Within r2SCAN, fluorine substituting for oxygen in amorphous InGaZnO₄ (charge -1, as a fluoride ion, with two electrons trapped near it, with F bonded to Ga at 1.97 Å, Zn at 2.09 Å, Zn at 2.21 Å) (remark: a learned potential made the glass; in a larger cell the conduction band may take its electrons) is found to have a highest harmonic wavenumber of the defect's atoms, with the host held of 352 cm-1 and a Bader charge of that F of -0.81 e.